hydroxylated m-HfO₂(1̄11) (2.3 terminal OH nm⁻², 2.3 bridging OH nm⁻²), reaction O-H* + SiI4 → O-SiI3* + HI (first ligand exchange), simulation cell of area 1.31 nm²
functional: transition-state theory on rev-vdW-DF2//r2SCAN+rVV10
remark: r2SCAN+rVV10 missed its lab check on barriers; a higher saddle may lie on the way; the reference surface relaxed to a lower form; the saddle may be that of another motion; the surface rearranged as it relaxed
log10 of the rate constant of crossing the barrier from an intermediate in s⁻¹, 100 °C: 6.4
log10 of the rate constant of crossing the barrier from an intermediate in s⁻¹, 200 °C: 7.8
log10 of the rate constant of crossing the barrier from an intermediate in s⁻¹, 300 °C: 8.8
log10 of the rate constant of crossing the barrier from an intermediate in s⁻¹, 400 °C: 9.4

clean Ge(001)-(2×1) apart from the reaction site, reaction CH2* → CH* + H* (decomposition of an adsorbed fragment; the group's H moves to a surface Ge atom that is bonded to its site) bridging neighbouring atoms of two dimers in one row (Ge and Ge), surface supercell of 2.56 nm²
functional: transition-state theory on RPBE//r2SCAN+rVV10
remark: r2SCAN+rVV10 missed its lab check on barriers; the surface rearranged as it relaxed
log k (base 10, s⁻¹), 300 °C: -9.3
log k (base 10, s⁻¹), 400 °C: -5.9
log k (base 10, s⁻¹), 500 °C: -3.4

amorphous SiO₂ with 4.1 OH groups per square nanometer, reaction O-H* + O-SbCl2* → (O)2SbCl* + HCl (later ligand exchange; following O-H* + SbCl3 → O-SbCl2* + HCl; the grafted Sb is bonded to one O of the surface), surface supercell of 1.45 nm²
functional: transition-state theory on ωB97M-V//r2SCAN+rVV10
remark: r2SCAN+rVV10 missed its lab check on barriers; one patch of a glass that a learned potential made; this method's largest rise lies between other states
log k (base 10, s⁻¹), 100 °C: 0.7
log k (base 10, s⁻¹), 200 °C: 3.0
log k (base 10, s⁻¹), 300 °C: 4.6
log k (base 10, s⁻¹), 400 °C: 5.7

InN(0001)-2×2, N adatom structure, H-covered, reaction CH3(g) + H* → CH4(g) (abstraction by a radical) at a surface N adatom, surface supercell of 1.30 nm²
functional: transition-state theory on r2SCAN+rVV10
remark: this method missed its lab check on barriers; a higher saddle may lie on the way; an electron probably moves on adsorption; the barrier may be largely the molecule's release from another site; the surface has already gained unpaired spins
log10 of the rate constant in s⁻¹ from the adsorbed state at 400 °C: 5.7
log10 of the rate constant in s⁻¹ from the adsorbed state at 550 °C: 7.1
log10 of the rate constant in s⁻¹ from the adsorbed state at 700 °C: 8.1

amorphous Si2N2O with 1.7 NH2, 3.4 OH and 3.4 NH per nm², reaction NH2* + H2O → OH* + NH3 (surface group's replacement), 1.18 nm² cell
functional: transition-state theory on HSE06-D3(BJ)//r2SCAN+rVV10
remark: not checked against measurements; its edge-sharing tetrahedra may be unusually reactive; one patch of a glass that a learned potential made
log10 of the rate constant (s⁻¹) for reaction from the adsorbed state at 300 °C: 1.9
log10 of the rate constant (s⁻¹) for reaction from the adsorbed state at 400 °C: 3.5

otherwise clean Si(001)-2×1, reaction CH3* → CH2* + H* (decomposition of an adsorbed fragment; the group's H moves to a surface Si atom that is bonded to its site, and its C atom bonds to a surface Si atom that is bonded to its site) at neighbouring atoms of two dimers in one row (Si-CH3 and Si-H), 2.36 nm² cell
functional: transition-state theory on r2SCAN+rVV10
remark: this method missed its lab check on barriers; a state with two lone dangling bonds may have a lower, spin-polarized form
log10 of the first-order rate constant for barrier crossing in 1/s at 400 °C: -1.0
log10 of the first-order rate constant for barrier crossing in 1/s at 600 °C: 2.2
log10 of the first-order rate constant for barrier crossing in 1/s at 800 °C: 4.1
log10 of the first-order rate constant for barrier crossing in 1/s at 1000 °C: 5.5

otherwise H-passivated Si(001)-(2 × 1) surface, reaction F* + H* → HF(g) (recombinative desorption) at facing atoms of two dimer rows (Si-F and Ge-H), simulation cell of area 2.36 nm²
functional: transition-state theory on rev-vdW-DF2//r2SCAN+rVV10
remark: r2SCAN+rVV10 missed its lab check on barriers; a state with two lone dangling bonds may have a lower, spin-polarized form; the products lie above the transition state
log10 of the first-order rate constant for barrier crossing in 1/s at 400 °C: -5.9
log10 of the first-order rate constant for barrier crossing in 1/s at 600 °C: -1.5
log10 of the first-order rate constant for barrier crossing in 1/s at 800 °C: 1.3
log10 of the first-order rate constant for barrier crossing in 1/s at 1000 °C: 3.2

bare InP(110), reaction GaCl3(g) → GaCl2* + Cl* (dissociative adsorption; GaCl2 goes to the P atom and Cl to the In atom) at two bonded surface atoms (bare In and bare P), surface supercell of 1.47 nm²
functional: transition-state theory on r2SCAN+rVV10
remark: this method missed its lab check on barriers
log10 of the rate constant in s⁻¹ from the adsorbed state at 400 °C: 6.4
log10 of the rate constant in s⁻¹ from the adsorbed state at 550 °C: 7.6
log10 of the rate constant in s⁻¹ from the adsorbed state at 700 °C: 8.4

hydroxylated α-Al₂O₃(0001) with 15.3 bridging OH/nm², reaction O-H* + VO(OiPr)3 → O-VO(OiPr)2* + iPrOH (first ligand exchange), surface supercell of 1.37 nm²
functional: transition-state theory on rev-vdW-DF2//r2SCAN+rVV10
remark: r2SCAN+rVV10 missed its lab check on barriers
log10 of the rate constant in s⁻¹ from the adsorbed state at 100 °C: 0.4
log10 of the rate constant in s⁻¹ from the adsorbed state at 200 °C: 2.9
log10 of the rate constant in s⁻¹ from the adsorbed state at 300 °C: 4.6
log10 of the rate constant in s⁻¹ from the adsorbed state at 400 °C: 5.7

otherwise unpassivated AlN(101̄0) surface, reaction Ga(CH3)2* + H* → GaCH3* + CH4(g) (elimination from an adsorbed fragment; the group's CH3 leaves with the other site's H) at two bonded surface atoms (Al-H and N-Ga(CH3)2), surface supercell of 1.23 nm²
functional: transition-state theory on RPBE//r2SCAN+rVV10
remark: not checked against measurements; the forward barrier counts from a state in which a bond has already changed; the surface rearranged as it relaxed
log10 of the rate constant in s⁻¹ from an intermediate at 1100 °C: 8.1
log10 of the rate constant in s⁻¹ from an intermediate at 1350 °C: 9.0
log10 of the rate constant in s⁻¹ from an intermediate at 1600 °C: 9.7

hydroxylated hexagonal-phase La₂O₃ (0001) (OH coverage = 10.0 nm⁻²), reaction OH* + N2H4 → NHNH2* + H2O (surface group's replacement), surface supercell of 1.20 nm²
functional: transition-state theory on r2SCAN+rVV10
remark: not checked against measurements; the barrier may be largely the molecule's release from another site; the products lie above the transition state; the saddle may be that of another motion
log10 of the rate constant in s⁻¹ from the adsorbed state at 300 °C: 2.9
log10 of the rate constant in s⁻¹ from the adsorbed state at 400 °C: 4.3

otherwise clean GaN(101̄0) slab with a single In atom in the nearest like top site that has no bond to the site, reaction CH3* + H* → CH4(g) (recombinative desorption) at two bonded surface atoms (Ga-CH3 and N-H), surface supercell of 1.32 nm²
functional: transition-state theory on rev-vdW-DF2//r2SCAN+rVV10
remark: r2SCAN+rVV10 missed its lab check on barriers
log k (base 10, s⁻¹), 700 °C: 1.7
log k (base 10, s⁻¹), 900 °C: 3.7
log k (base 10, s⁻¹), 1100 °C: 5.1

Ru(101̄0) whose terrace holds 1.1 Cl atoms per nm², etch step *RuO3 + *Cl → RuO3Cl(g) (the Ru is an adatom, and takes Cl from the terrace), cell area 0.92 nm²
functional: transition-state theory on rev-vdW-DF2//r2SCAN+rVV10
remark: not checked against measurements; its electronic state is in doubt; r2SCAN+rVV10's magnetism here may be an artefact; the products lie above the transition state; the saddle may be that of another motion
base-10 logarithm of the rate constant over the barrier, in s⁻¹, at 25 °C: 3.7
base-10 logarithm of the rate constant over the barrier, in s⁻¹, at 250 °C: 7.6
base-10 logarithm of the rate constant over the barrier, in s⁻¹, at 600 °C: 9.6

β-Si3N4(0001) with 6.0 F and 6.0 NH per nm², etch step (*N)SiF3 + HF(g) + HF(g) → *NH + HF(g) + SiF4(g) (HF breaking the last Si-N back bond, with a second HF as the proton's relay; once the site has reacted with 2 HF), 1.50 nm² cell
functional: transition-state theory on RPBE//r2SCAN+rVV10
remark: r2SCAN+rVV10 missed its lab check on barriers
log10 of the rate constant in s⁻¹ for reaction from the adsorbed state at 25 °C: -11.1
log10 of the rate constant in s⁻¹ for reaction from the adsorbed state at 250 °C: -1.8

amorphous Ta2O5 with 4.7 OH per nm², reaction O-Ti(OiPr)3* + H2O → O-Ti(OH)(OiPr)2* + iPrOH (co-reactant's ligand exchange; following O-H* + Ti(OiPr)4 → O-Ti(OiPr)3* + iPrOH; the grafted Ti is bonded to two O and one OH of the surface), 1.27 nm² cell
functional: transition-state theory on ωB97M-V//r2SCAN+rVV10
remark: r2SCAN+rVV10 missed its lab check on barriers; one patch of a glass that a learned potential made; the barrier may be largely the molecule's release from another site; the products lie above the transition state
log10 of the rate constant in s⁻¹ from the adsorbed state at 300 °C: 4.2
log10 of the rate constant in s⁻¹ from the adsorbed state at 400 °C: 5.4

otherwise unpassivated GaN(101̄0) surface, reaction SiH3* → SiH2* + H* (decomposition of an adsorbed fragment; the group's H moves to a surface Ga atom that is three or more bonds from its site, and its Si atom bonds to a surface N atom that is two bonds from its site) at two bonded surface atoms (Ga-H and N-SiH3), surface supercell of 1.32 nm²
functional: transition-state theory on ωB97M-V//r2SCAN+rVV10
remark: r2SCAN+rVV10 missed its lab check on barriers
log k (base 10, s⁻¹), 700 °C: 5.3
log k (base 10, s⁻¹), 900 °C: 6.5
log k (base 10, s⁻¹), 1100 °C: 7.4

otherwise clean GaP(110), reaction AsH2* → AsH* + H* (decomposition of an adsorbed fragment; the group's H moves to a surface P atom that is three or more bonds from its site, and its As atom bonds to a surface P atom that is three or more bonds from its site) at two bonded surface atoms (Ga-AsH2 and P-H), 1.25 nm² cell
functional: transition-state theory on rev-vdW-DF2//r2SCAN+rVV10
remark: r2SCAN+rVV10 missed its lab check on barriers; the saddle may be that of another motion
log10 of the first-order rate constant for barrier crossing in 1/s at 400 °C: 3.0
log10 of the first-order rate constant for barrier crossing in 1/s at 550 °C: 4.8
log10 of the first-order rate constant for barrier crossing in 1/s at 700 °C: 6.0